Simulation summary

Crystal, Symmetry, Case, Method, Remark, Result
reaction Pt(Cp)* + H* → Pt* + CpH* on Si-terminated PtSi(011) (axes b < a < c), -, -, optB88-vdW//rev-vdW-DF2, "the same calculation in rev-vdW-DF2 missed its lab check; only an estimate, as no saddle converged", activation barrier from the separately adsorbed reactants 1.47 eV
"H-covered Si(001)-2×1, with one P atom in the nearest like top site that isn't bonded to the site", -, "reaction H* + H* → H2(g) (recombinative desorption) at neighbouring atoms of two dimers in one row (Si-H and Si-H), no H on P, 2.36 nm² cell", rev-vdW-DF2//r2SCAN+rVV10, r2SCAN+rVV10 missed its lab check on barriers, "activation barrier 2.09 eV; reverse barrier (from the adsorbed products) -0.07 eV; overall barrier (largest rise from any state to a later one, desorption included) 2.24 eV"
tantalum (Ta), "Im-3m, No. 229", "C interstitial defect, in the lowest form on its migration path", GGA-PBEsol, this method missed its lab check, relaxation volume 8.0 Å³
a-In–Ga–Zn–O with cation ratio In:Ga:Zn = 2:1:3, -, "O atom (neighbours Ga at 1.79 Å (which has 4 O), In at 2.13 Å (5 O), In at 2.17 Å (4 O); 2.68 Å from the defect) at an O vacancy (charge 0; the missing O was bonded to 1 In, 2 Ga and 1 Zn; nearest metals Ga at 1.5 Å, In at 1.9 Å, Zn at 2.0 Å, Ga at 2.4 Å and In at 3.2 Å)", r²SCAN, such values missed their lab check; a learned potential made the glass, quadrupole coupling C_Q of ¹⁷O 5.07 MHz; field-gradient asymmetry η 0.63
bare α-Al2O3 (0001) substrate, -, "I atom (bonded to Si) of intact adsorbed SiH2I2, coverage 0.73 per nm²", r2SCAN on r2SCAN+rVV10 geometries, "at best metastable, as a reacted form is lower", "Bader charge of I (ground state) -0.53 e; Bader charge of I (with the core hole, counting its charge) 0.13 e; adsorbate's gain of Bader electrons with the core hole (which overstates the charge transfer) 0.17"
graphite (0001) substrate, -, "one impact of a neutral 14 eV Ar atom, incident at 45° from the normal, on a line that passes 1.47 Å from C at the top and 0.92 Å from C at the top, slab at 0 K, at the moment of the greatest force on the projectile", r²SCAN, "not checked against measurements; one trajectory, not a mean", potential energy (relative to the slab at rest and the projectile far away) 4.72 eV
"CoSi2(111) terminating in a Si-Co-Si sandwich layer, without adsorbates", -, "reaction Hf(NMe2)4 → C8H23HfN4* + H* (by C-H scission; Hf(NMe2)4 = tetrakis(dimethylamido)hafnium), 1.10 nm² cell", r2SCAN+rVV10, -, Bader charge of the reacting C atom at the transition state 0.03 e; Bader charge of the reacting H atom at the transition state -0.07 e
SiF3(SnH3) + H2O reaction yielding SiF3(OH) + SnH4 in water, -, "undissociated molecules at 1 mol/L in pure water, no explicit solvent", ωB97M-V/C-PCM//B3LYP-D4, checked against only a few measurements, Gibbs energy of reaction at 25 °C -105.6 kJ/mol
H-covered Si(001)-2×1 with rebonded SB steps, -, "reaction SiHCl3(g) + H* → SiHCl2* + HCl(g) (exchange with a surface group; the two bonds swap partners) at a surface Si atom that is rebonded to a step, 4.73 nm² cell", transition-state theory on rev-vdW-DF2//r2SCAN+rVV10, not checked against measurements, "log10 of the rate constant of crossing the barrier in s⁻¹ (from the adsorbed state, 800 °C) 5.2"
amorphous HfO2 film surface with an areal OH density of 6.7/nm², -, "reaction O-H* + MoCl5 → O-MoCl4* + HCl at a full inhibitor layer of ethanol (bound by EtOH + OH* → C2H5O* + H2O; 5.9 per nm²), 1.19 nm² cell", HSE06-D3(BJ)//r2SCAN+rVV10, not checked against measurements; one patch of a glass that a learned potential made, reaction energy (from the separated reactants to the separated products) -0.75 eV
an extra Mo atom in amorphous SiO2 with one OH group to six Si, -, "charge +2, Fermi level at mid-gap, mean over cells' lowest sites", r²SCAN, not checked against measurements; the glass is a bond-switching model; the glass settled further in some cells, solution energy (against bulk Mo) 4.17 eV; solution energy (against a free Mo atom) -1.45 eV
the gas-phase dissociative electron attachment e⁻ + RuCl3(NH2) → RuCl2(NH2) + Cl⁻, -, -, r2SCAN-D4//ωB97X-D3(BJ), not checked against measurements, thermochemical threshold energy at 0 K -0.67 eV
amorphous In-Ga oxide (In:Ga = 3:1), -, "13 non-hydroxyl O atoms (those within 4 Å of the defect) at interstitial H (charge +1; as a hydroxyl; nearest metals In at 2.6 Å, In at 2.6 Å, Ga at 2.8 Å, In at 2.8 Å and In at 3.2 Å)", r²SCAN, "not checked against measurements; a learned potential made the glass; includes a lasting rearrangement of the glass; without the cell's charged background, about 0.2 eV higher per unit of positive charge", mean initial-state O 1s binding-energy shift (relative to the same atoms without the defect) 0.06 eV
perovskite PbZrO3, -, "stress-free, space group R3c, pseudocubic axes a ≤ b ≤ c", r2SCAN+rVV10, not checked against measurements, mean polar displacement of Zr along a 0.127 Å; mean polar displacement of Zr along b 0.127 Å; mean polar displacement of Zr along c 0.127 Å
an isolated pair of neutral Ag and Ir atoms, -, lowest electronic state found, scalar-relativistic r2SCAN, -, highest occupied orbital energy (0.9 Å apart) -5.25 eV; highest occupied orbital energy (1 Å apart) -5.37 eV; highest occupied orbital energy (1.1 Å apart) -5.30 eV; highest occupied orbital energy (1.2 Å apart) -4.64 eV; highest occupied orbital energy (1.3 Å apart) -4.33 eV; highest occupied orbital energy (1.4 Å apart) -4.01 eV
gaseous PBr3, -, name: phosphorus tribromide, ωB97X-D3(BJ), -, Hirshfeld charge on the P atom 0.18 e; Hirshfeld charge on each Br atom -0.06 e
gas-phase dissociative electron attachment e⁻ + Ta(NtBu)(OH)3 → Ta(NtBu)(OH)2⁻ + OH, -, -, PBE0-D3(BJ)//ωB97X-D3(BJ), not checked against measurements, thermochemical threshold energy at 0 K 4.54 eV
CH3C(CH3)OH(ads) → CH3C(CH3)O(ads) + H(ads) on the W(110) surface, -, -, rev-vdW-DF2, -, O-H distance in the transition state (breaking bond) 1.30 Å; magnitude of the transition state's imaginary frequency (rigid slab) 1360 cm-1; net Bader charge on the adsorbate in the transition state -0.79 e; zero-point correction to the forward barrier -0.18 eV
tetragonal lead titanate, -, Ti-site Zr, r²SCAN, -, Bader charge of the Zr atom (defect charge 0) 2.61 e
the gas-phase dissociation SiF3(OSiH3) → SiF2(OSiH3) + F, -, -, ωB97M-V//ωB97X-D3(BJ), not checked against measurements, bond dissociation energy at 0 K 7.06 eV
V_N near the Si3N4/Si(001) interface, -, "2.3 Å into the amorphous Si3N4 from interface 2, at a site bonded to 3 Si, Fermi level at the VBM of Si, against N2 molecules", HSE, one site in one model; includes a wider rearrangement of the stack; probably a metastable form; not checked against measurements, formation energy (charge -1) 4.40 eV
gaseous GaMe(tBu), -, name: (tert-butyl)(methyl)gallium, ωB97X-D3(BJ), -, shortest Ga-C distance (center to ligand) 1.998 Å; longest Ga-C distance (center to ligand) 2.031 Å; C-Ga-C angle 116 degrees
reduced-density amorphous InGaZnO4 (ρ = 5.53 g cm⁻³), -, "Ga atom (bonded to 4 O at 1.80 to 1.89 Å), defect-free, quenched sample 7", HSE06 on r2SCAN geometries, such values missed their lab check; a learned potential made the glass, quadrupole coupling C_Q of ⁷¹Ga 20.0 MHz
gas-phase reaction GeCl3(NHEt) → GeHCl3 + HN=CHMe, -, -, ωB97M(2)//PBE0-D3(BJ), not checked against measurements, activation enthalpy at 298 K (one step) 290.2 kJ/mol